At the optB88-vdW//rev-vdW-DF2 level, the reaction CH2C* → CH2* + C* on Si/Ti-terminated C54-TiSi2(131) (axes a < b < c) (remark: not checked against measurements; the surface itself rearranges) shows a reaction energy (each species adsorbed separately) of 0.36 eV.

At the rev-vdW-DF2 level, the ring-opening step cyclo[CCCHCHCH]* -> CCHCHCHC* on the Rh(211) surface (remark: not checked against measurements) shows a reaction energy (each species adsorbed separately) of -1.00 eV.

At the RPBE//rev-vdW-DF2 level, cyclo[C(CHCH2)CCCHCH]* + O* → cyclo[C(CHCH)CCCHCH]* + OH* on Ru(10-15) (remark: not checked against measurements) shows a reaction energy (each species adsorbed separately) of 0.52 eV.

According to r2SCAN+rVV10, the reaction OH* + FC6H4NH2 → C6H5FN* + H2O on amorphous SiO2 with 4.1×10¹⁴ OH/cm² (in-plane cell area 1.45 nm²) (remark: not checked against measurements; one patch of a glass that a learned potential made; the slab has a lower form) has a reaction energy (from the separated reactants to the adsorbed products) of -0.39 eV, a reaction energy (from the separated reactants to the separated products) of 0.11 eV and a desorption energy of the gaseous product of 0.51 eV.

According to optB88-vdW//rev-vdW-DF2, the conversion of H2O* + O* into 2 OH* on the Mo(110) slab (remark: not checked against measurements) has a reaction energy (each species adsorbed separately) of -0.34 eV.

According to rev-vdW-DF2 on r2SCAN+rVV10 geometries, the reaction Si-C + NH3 → Si-NH2 + H-C of one molecule with one Si-C bond in amorphous SiOCN with 11% H (modelled as Si40O40N18C10H14) (at one 1.84 Å bond picked as typical, with the attacked Si bonded to 1 O and 3 C, and the leaving C to 2 H and 2 Si at angles of 105°, 109° and 114° to the bond) (remark: the same calculation in r2SCAN+rVV10 missed its lab check on reaction energies; the glass is a bond-switching model) has a reaction energy (from the free gas and the empty glass, negative if favourable) of 0.48 eV.

At the rev-vdW-DF2 level, decomposition of adsorbed AlH(CH2CHCH2) to adsorbed AlH and adsorbed CH2CHCH2 on Al/Co-terminated CoAl(110) (remark: this method puts whole depositions too far uphill) shows a reaction energy (each species adsorbed separately) of -0.11 eV.

At the optB88-vdW//r2SCAN+rVV10 level, the reaction N-H* + GeH4 → N-GeH3* + H2 on amorphous Si3N4 with 4.3 NH2 and 4.3 NH per nm² (1.16 nm² cell) (remark: not checked against measurements; its edge-sharing tetrahedra may be unusually reactive; one patch of a glass that a learned potential made; the slab has a lower form) shows a reaction energy (from the separated reactants to the adsorbed products) of -0.22 eV, a reaction energy (from the separated reactants to the separated products) of -0.10 eV and a desorption energy of the gaseous product of 0.13 eV.

According to r2SCAN+rVV10//rev-vdW-DF2, the reaction CH3NH* → CH3N* + H* on Mo/N-terminated β-Mo2N(001) (remark: not checked against measurements) has a reaction energy (each species adsorbed separately) of -0.08 eV.

At the RPBE//r2SCAN+rVV10 level, the etch step (*Si)2(*SiH)GeF + HF(g) + H2O(g) → (*Si)(*SiH)GeF2 + *SiH + H2O(g) (HF breaking the Ge-Si back bond, with H2O as the proton's relay) on 2×1-reconstructed Si0.5Ge0.5(100) surface, one H per dimer atom (1.22 nm² cell, Ge site starting with one 1.76 Å bond to F and 2.40, 2.41 and 2.45 Å bonds to Si) (remark: not checked against measurements; one random arrangement of the alloy; other bonds change too) shows a reaction energy (from the separated reactants to the separated products) of 0.29 eV, a reaction energy (from the separated reactants to the adsorbed products, before desorption) of 0.27 eV and a desorption energy of the gaseous product of 0.02 eV.

According to optB88-vdW//rev-vdW-DF2, H transfer from CH3CH2OH* to iPr-amd* to form HiPr-amd* and CH3CH2O* on Cu(111) (HiPr-amd: N,N'-diisopropylacetamidine, iPr-amd: N,N'-diisopropylacetamidinate) (remark: not checked against measurements) has a reaction energy (each species adsorbed separately) of -0.30 eV.

According to optB88-vdW//rev-vdW-DF2, the reaction cyclo[CH(SiI3)CHCHCHCH]* → (Cp)* + SiI3* on Si-terminated TaSi2(10-12) (remark: not checked against measurements) has a reaction energy (each species adsorbed separately) of -0.62 eV.